Rb2InPuO6 (Fm-3m) was studied in HSE06, where its theoretical energy band gap equals 2.61 eV.
CuInF6 (C2/m) was studied in r²SCAN+rVV10, where its elastic stiffness C46 equals 6.4 GPa.
Within r2SCAN, the Ir-In-Sn compound Ir3In2Sn2 (C2/m, monoclinic) is found to have a theoretical energy gap including spin-orbit interaction of 0.00 eV.
Within r²SCAN+rVV10, tantalum nickel sulfide (Ta2NiS5) (Cmcm, orthorhombic) is found to have a free-carrier plasma frequency of 0.61 eV, a root mean square (RMS) electron velocity on the Fermi surface of 1.69 ×10⁵ m/s, a bulk resistivity × electron mean free path of 251 ×10⁻¹⁶ Ω m², a ħω_p,min of 0.11 eV, a largest principal plasma frequency of 0.98 eV and a ρ × λ (best axis) of 102 ×10⁻¹⁶ Ω m².